Calculated properties

PBE0-D3(BJ) predicts that the gas-phase reaction Al(CH3CH(CH3)O)I2 → Al(CH3)I2 + CH3CHO (remark: the same calculation in ωB97M-V missed its lab check on main-group barriers; the saddle lies below the separated products) has a ΔH‡_298 (single step) of 140.3 kJ mol⁻¹ and a ΔS‡(298 K, 1 bar), single step of -3 J/(mol K).

r²SCAN-D4//ωB97X-D3(BJ) predicts that the gas-phase addition reaction of WOCl₄ with SiH₄ giving WH(SiH₃O)Cl₄ (remark: not checked against measurements) has a 298 K activation enthalpy for the singlet channel measured from the separated-reactant asymptote of 90.9 kJ mol⁻¹.